DFT results

compound & space group & case & functional & remark & result \\
\hline
HfWSe2Te2 & P-6m2 & on the lattice of VWSe2Te2 & PBEsol & - & density of states within about 0.2 eV of the Fermi level 0.668 states/eV per atom \\
La2Pd2GaAs & P-6m2, hexagonal & - & HSE06 & - & density of states within about 0.2 eV of the Fermi level 0.584 states/eV per atom \\
Sc3C & R-3c, rhombohedral & lattice fixed to that of Sc3O & r²SCAN+rVV10 & - & density of states within about 0.2 eV of the Fermi level 1.252 states/eV per atom \\
PtAg5 & Cmmm & - & PBEsol & - & density of states within about 0.2 eV of the Fermi level 0.274 states/eV per atom; shear modulus (Hill average) 43.39 GPa; Young's modulus (Hill average) 118.0 GPa; Poisson's ratio (Hill average) 0.360; longitudinal speed of sound in a polycrystal 3.990 km/s; transverse speed of sound in a polycrystal 1.864 km/s \\
Zr2N & I41/amd, tetragonal & - & r2SCAN & - & density of states within about 0.2 eV of the Fermi level 0.401 states/eV per atom \\
VPd7 & I4/mmm & +1% uniaxial strain along [110] & PBEsol & - & density of states within about 0.2 eV of the Fermi level 1.018 states/eV per atom; energy relative to the unstrained cell 0.938 meV/atom; uniaxial stress, positive in tension 2.175 GPa \\
Pt5Pd3 & R-3m & - & optB88-vdW & - & density of states within about 0.2 eV of the Fermi level 1.908 states/eV per atom \\
MgRhZn & Amm2, orthorhombic & +2% (100) biaxial strain & rev-vdW-DF2 & - & density of states within about 0.2 eV of the Fermi level 0.261 states/eV per atom \\
Ga2Se2Te & R-3m, rhombohedral & - & LDA (VWN) & - & density of states within about 0.2 eV of the Fermi level 0.296 states/eV per atom \\
Fe3CoNi2 & Pmmm, orthorhombic & - & r2SCAN & - & density of states within about 0.2 eV of the Fermi level 0.756 states/eV per atom; spin polarisation near the Fermi level -65.81 %; largest spin moment on one atom 3.020 μB \\
Y2PdAg & Fm-3m, cubic & - & PBEsol+SOC & - & density of states within about 0.2 eV of the Fermi level 0.727 states/eV per atom \\
PdAu2Zn2 & R-3m & at 3 GPa & PBEsol & - & density of states within about 0.2 eV of the Fermi level 0.219 states/eV per atom \\
Ca2Cu3Si & R-3m, rhombohedral & lattice fixed to that of Ca2Ir3Si & vdW-DF2 & - & density of states within about 0.2 eV of the Fermi level 0.418 states/eV per atom \\
HfNiBi & F-43m, cubic & -1.5% (110) biaxial strain & PBEsol & - & density of states within about 0.2 eV of the Fermi level 0.574 states/eV per atom; mean Fermi velocity 4.854 10⁵ m/s; energy relative to the unstrained cell 4.694 meV/atom; mean in-plane stress, positive in tension -2.600 GPa \\
TiNiIrSn & I-4m2 & - & PBEsol & doubtful: the average over energy may be far from the value at the Fermi level itself, and can even change the other way & density of states within about 0.2 eV of the Fermi level 0.600 states/eV per atom; mean Fermi velocity 1.561 10⁵ m/s; spin polarisation near the Fermi level 5.70 % \\
ZnSnAs2 & R3m, rhombohedral & - & r²SCAN+D3(BJ) & - & density of states within about 0.2 eV of the Fermi level 0.035 states/eV per atom \\